Simulation summary

compound  space group  case  observed  theory  remark  result
geikielite (MgTiO3)  R-3  Ir incorporated on the Ti sublattice (IrTi), 1 in 8  undoped MgTiO3 (R-3): band gap 3.7 eV (298 K)  HSE12s  doubtful  computed largest Eg near the Fermi energy 2.075 eV
monoclinic Cs3Cd3SCl5Br3  Cm  middle pair  -  GGA-PBEsol  doubtful  computed largest Eg near the Fermi energy 0.521 eV
monoclinic MgCd4HgTe6  Cm  P incorporated on the Te sublattice (PTe) (site 1 of 6), 1 in 18  -  AM05  -  computed largest Eg near the Fermi energy 0.740 eV; computed gap between the highest occupied and lowest unoccupied levels 0.000 eV
rhombohedral MgLa2SiO6  R-3  -  -  GGA-PBEsol  -  computed largest Eg near the Fermi energy 4.000 eV; computed gap between the highest occupied and lowest unoccupied levels 4.000 eV